Computed values

DFT-r2SCAN predicts that a (110) slab of CaMg$_{4}$La$_{5}$ (space group P4/mmm, tetragonal) (t$_{film}$ = 8.3 Å) has a γ$_{surf}$ of 0.8 J/m².
HSEsol predicts that La3Mn4Sn4 (space group Immm) (remark: not the ground state) has a calculated band gap of 0.0 eV.
DFT-r2SCAN gives a two-dimensional (2D) nanosheet of WSSe (space group Pnma, orthorhombic) (1-layer) an electron affinity of 3.7 eV.
MS-B86bl predicts that S substituting for N in Ti3Zn3N (space group Fd-3m) (1 in 4) has a density of electronic states g(E) within roughly 0.4 eV on either side of the Fermi level of 0.672 states/eV per atom.
N12 gives a (010) slab of La$_{8}$AgCu$_{2}$ (space group C2/m, monoclinic) (t$_{film}$ = 7.7 Å) (remark: doubtful: it includes the strain energy of another functional's geometry) a γ$_{surf}$ of 0.9 J/m².
HISS predicts that the (100) surface of YbFe2Ge2 (space group I4/mmm) (5.8 Å film) (remark: doubtful: the result may owe much to the strain of another method's geometry) has a magnetic moment of 1.0 μB/atom.
HISS gives a neutral vacant tungsten site (next to 2 Nb and 6 W) in NbW$_{5}$Mo$_{2}$ (space group C2/m, monoclinic) (calculated in a cell of 24 atoms) a density of electronic states g(E) within roughly 0.4 eV on either side of the Fermi level of 0.405 states/eV per atom.
DFT-r2SCAN predicts that a (110) slab of Na$_{3}$BrI$_{2}$ (space group I4/mmm, tetragonal) (t$_{film}$ = 15.7 Å) has an IP of 6.3 eV.
DFT-PBEsol predicts that Mg$_{2}$LaPt (space group Cmcm, orthorhombic) has a density of electronic states g(E) within roughly 0.2 eV on either side of the Fermi level of 0.567 states/eV per atom, a polycrystalline shear modulus in the Voigt-Reuss-Hill approximation of 31.34 GPa, a Young's modulus E in the Hill approximation of 81.14 GPa, a ν$_{H}$ of 0.295, an isotropic aggregate V$_{P}$ of 3.933 km/s and a polycrystalline transverse sound velocity of 2.122 km/s.
N12 predicts that BaCaMn2O5 (space group P4/mmm) (remark: not the ground state) has a density of electronic states g(E) within roughly 0.4 eV on either side of the Fermi level of 0.355 states/eV per atom, an electron spin polarization in an energy window around E$_{F}$ of 1.36 % and a maximum spin magnetic moment on a single atom of 3.310 μ_B.
PET-OMAD-S (machine-learned potential) gives Au$_{4}$Cu$_{2}$Li$_{3}$ (space group C2/m, monoclinic) a bulk modulus K of 98 GPa.
r2SCAN+rVV10 gives a two-dimensional (2D) nanosheet of MgMn$_{2}$Cl$_{6}$ (space group C2/m, monoclinic) (2 ML) (remark: not the ground state) a maximum spin magnetic moment on a single atom of 4.566 μ_B.
DFT (LDA) predicts that Pt2Co5Al7 (space group P2/m) has a density of electronic states g(E) within roughly 0.4 eV on either side of the Fermi level of 0.530 states/eV per atom, an electron spin polarization in an energy window around E$_{F}$ of 11.07 % and a maximum spin magnetic moment on a single atom of 0.503 μ_B.
PBEsol+SOC predicts that the (10-10) surface of Sc2FeCo3 (space group P63/mmc) (4.2 Å film) has a γ$_{surf}$ of 2.1 J/m².
DFT-r2SCAN predicts that Ti substituting for Hf (8-fold site) in Hf5Ir3 (space group P63/mcm) (1 in 20) has a density of electronic states g(E) within roughly 0.4 eV on either side of the Fermi level of 0.841 states/eV per atom.
DFT-HSE06 gives a (100) slab of In$_{5}$GaSb$_{6}$ (space group C2, monoclinic) (t$_{film}$ = 20.5 Å) an IP of 4.8 eV.
BEEF-vdW gives a gold substitutional on iridium (next to 4 Ir, 6 Ta and 2 W) in Ta$_{3}$WIr$_{4}$ (space group Pmmm, orthorhombic) (site fraction 1/16) a density of electronic states g(E) within roughly 0.4 eV on either side of the Fermi level of 0.629 states/eV per atom.
DFT (LDA) gives C40 TiSi2 (space group P6222) a density of electronic states g(E) within roughly 0.2 eV on either side of the Fermi level of 0.432 states/eV per atom.
r2SCAN+rVV10 predicts that W$_{2}$Ru$_{2}$Cu$_{3}$Ni (space group Fmmm, orthorhombic) has a calculated band gap of 0.0 eV.
DD-r2SCANH predicts that In$_{2}$SnSiO$_{6}$ (space group P31m, trigonal) has a calculated band gap of 3.8 eV.
PET-OMat-S (machine-learned potential) predicts that an arsenic substitutional on antimony (site 2 of 8) in InGa$_{4}$Al$_{3}$Sb$_{8}$ (space group Cm, monoclinic) (site fraction 1/24) has a substitution energy of -0.5 eV.
DFT (LDA) predicts that a (0001) slab of BaPb$_{3}$ (space group R-3m, rhombohedral) (t$_{film}$ = 14.3 Å) (remark: doubtful: it includes the strain energy of another functional's geometry) has a γ$_{surf}$ of 0.5 J/m².
r2SCAN+SOC predicts that a neutral Sr-on-Pd antisite (7-fold site) in Sr3Pd8Au (space group C2/m) (36-atom cell, from the pure elements) (remark: doubtful: it includes the strain energy of another functional's geometry) has a ΔE$_{f}$ of 0.8 eV.
DFT-HSE06 gives NiPt$_{7}$Sn$_{8}$ (space group P-3m1, trigonal) (remark: doubtful: it includes the strain energy of another functional's geometry) a mixing energy relative to PtSn and NiSn in the P63/mmc structure of -1.001 meV/atom.
DFT-r2SCAN gives Mg$_{5}$Au$_{4}$Ge (space group P4/mmm, tetragonal) a density of electronic states g(E) within roughly 0.2 eV on either side of the Fermi level of 0.258 states/eV per atom.
r2SCAN+rVV10 gives a phosphorus substitutional on selenium (next to 2 Pb and 3 Sn) in PbSnSSe (space group Cm, monoclinic) (site fraction 1/6) a substitution energy of 1.8 eV.
WC gives the (10-10) surface of Sc3Cu4Si2 (space group P-62m) (16.4 Å film) (remark: doubtful: it includes the strain energy of another functional's geometry) a γ$_{surf}$ of 2.1 J/m².
WC predicts that a (010) slab of CsAsH$_{2}$ (space group Cm, monoclinic) (t$_{film}$ = 11.9 Å) has an IP of 3.3 eV.
WC gives a (110) slab of ZnInSn (space group F-43m, cubic) (t$_{film}$ = 18.6 Å) (remark: doubtful: it includes the strain energy of another functional's geometry) a γ$_{surf}$ of 0.5 J/m².
rVV10 gives a two-dimensional (2D) nanosheet of Ta$_{4}$WSe$_{10}$ (space group Cm, monoclinic) (2 ML) a calculated band gap of 0.0 eV.
MACE-MPA-0 (machine-learned potential) gives a neutral O interstitial in Sc2TeS (space group P63/mmc) (32-atom cell, from the pure elements) a ΔE$_{f}$ of -3.6 eV.
rVV10 predicts that 6R-TaS2 (space group R3m) has a density of electronic states g(E) within roughly 0.4 eV on either side of the Fermi level of 0.539 states/eV per atom.